First-principles data

(11-20)-oriented germanium carbide surface (R-3m, no. 166), 16.3 Å film | GGA-PBEsol (remark: doubtful: it includes the strain energy of another functional's geometry) | E_surf 1.52 J m-2
Th2Al (I4/mcm), (101) surface, 9.0 Å film | MACE-MPA-0 (machine-learned potential) | E_surf 1.11 J m-2
(001)-oriented CoNiAl2 surface (P21, no. 4), 4.6 Å film | r2SCAN meta-GGA (remark: doubtful: it includes the strain energy of another functional's geometry) | E_surf 2.05 J m-2
GeSiO4 (C2221), (110) surface, 15.2 Å film | vdW-DF2 (remark: doubtful: it includes the strain energy of another functional's geometry) | E_surf 1.17 J m-2
Al6AsP2Sb3 (Cm), (010) surface, 18.6 Å film | r2SCAN meta-GGA (remark: doubtful: it includes the strain energy of another functional's geometry) | E_surf 0.64 J m-2
Co (Fm-3m), (001) surface, 10.4 Å film | GGA-PBEsol | E_surf 2.92 J m-2; vs experiment: Co (Fm-3m): mean surface energy 2.282 J/m² (high temperature, near melting point)
chalcopyrite CuInS2 (I-42d), (110) surface, 5.8 Å film | DFT-LDA (remark: doubtful: it includes the strain energy of another functional's geometry) | E_surf 0.61 J m-2
2H-CuGaO2 (P63/mmc), (11-20) surface, 7.6 Å film | GGA-PBE | E_surf 0.90 J m-2
(100)-oriented Cu2GaBSe4 surface (I-4, no. 82), 13.3 Å film | MACE-MPA-0 (machine-learned potential) | E_surf 0.69 J m-2
CdHgSeTe (P3m1), (11-20) surface, 9.1 Å film | WC (remark: doubtful: it includes the strain energy of another functional's geometry) | E_surf 0.16 J m-2
AlN (F-43m), (110) surface, 6.2 Å film | DFT-LDA (remark: doubtful: it includes the strain energy of another functional's geometry) | E_surf 2.51 J m-2
(110)-oriented TiGeSi surface (F222, no. 22), 8.5 Å film | GGA-PBE | E_surf 1.83 J m-2
(11-20)-oriented Ga2NAs surface (R3m, no. 160), 3.6 Å film | GGA-PBE | E_surf 0.12 J m-2
Nb5CN4 (I4/m), (110) surface, 19.7 Å film | GGA-PBEsol | E_surf 1.81 J m-2
(100)-oriented Zn2CdS3 surface (Cmc21, no. 36), 11.9 Å film | r2SCAN meta-GGA | E_surf 0.46 J m-2
(100)-oriented orthorhombic zinc silicon nitride surface, 7.9 Å film | PBE+D3(BJ) (remark: doubtful: it includes the strain energy of another functional's geometry) | E_surf 2.45 J m-2
(110)-oriented zincblende boron monophosphide surface (F-43m, no. 216), 9.5 Å film | DFT-LDA | E_surf 2.39 J m-2
(001)-oriented rocksalt tantalum(IV) carbide surface, 13.4 Å film | DFT-LDA | E_surf 2.02 J m-2; vs experiment: TaC (phase not stated): mean surface energy 1.29 J/m² (1373 K)
(11-20)-oriented ordered AlP0.5Sb0.5 surface (P3m1, no. 156), 4.1 Å film | MACE-MPA-0 (machine-learned potential) | E_surf 0.45 J m-2
(111)-oriented copper surface (Fm-3m, no. 225), 6.3 Å film | PBEsol+D3 (remark: doubtful: it includes the strain energy of another functional's geometry) | E_surf 2.57 J m-2; vs experiment: Cu (Fm-3m): mean surface energy 1.7 J/m² (approximate, solid-vapour)
(110)-oriented TiNbGe2Si2 surface (F222, no. 22), 8.5 Å film | rev-vdW-DF2 (remark: doubtful: it includes the strain energy of another functional's geometry) | E_surf 2.20 J m-2
(001)-oriented iridium(IV) oxide surface (P42/mnm, no. 136), 4.7 Å film | GGA-PBE (remark: doubtful: it includes the strain energy of another functional's geometry) | E_surf 2.61 J m-2
PtPd3Ni2Si3 (Amm2), (010) surface, 15.9 Å film | MACE-MPA-0 (machine-learned potential) | E_surf 1.70 J m-2
(110)-oriented rubidium auride surface (Pm-3m, no. 221), 14.8 Å film | MACE-MPA-0 (machine-learned potential) | E_surf 0.17 J m-2